r2SCAN+rVV10 run on Br8Mg3Tl2 in C2/m, no. 12 finished: volume per atom = 31 A^3/atom
r2SCAN+rVV10 run on BCl15Pa6 in Im-3m, no. 229 finished: volume per atom = 28 A^3/atom
r²SCAN run on As2SeTeZr2 in Imm2, no. 44 finished: volume per atom = 22 A^3/atom
r²SCAN run on La2CoSi in P21/m finished: volume per atom = 25 A^3/atom
r²SCAN run on Sr2CaNbO6 in P21/c finished: volume per atom = 14 A^3/atom
r2SCAN+rVV10 run on C10H8CdCl4N2 in P21/c finished: volume per atom = 12 A^3/atom
r²SCAN run on Ca3Ge2La in Pmc21, no. 26 finished: volume per atom = 29 A^3/atom
r²SCAN run on Al3Rh2RuSc3 in P-62m, no. 189 finished: volume per atom = 17 A^3/atom
r2SCAN+rVV10 run on P10Sr11 in I4/mmm, no. 139 finished: volume per atom = 26 A^3/atom
r2SCAN+rVV10 run on DyNd2S6Tl3 in C2/m, no. 12 finished: volume per atom = 27 A^3/atom
r²SCAN run on NiPd3Y4 in Pmm2, no. 25 finished: volume per atom = 22 A^3/atom
r²SCAN run on GaGePd6Sr2 in C2/m, no. 12 finished: volume per atom = 21 A^3/atom